DFT results

UBiTe (space group P4/nmm), (100) surface, 8.7 Å film by DFT (PBEsol) => density of electronic states g(E) within roughly 0.2 eV on either side of the Fermi level 2.658 states/eV per atom, DOS spin polarization near EF 85.26 %, largest atomic spin magnetic moment 2.399 μ_B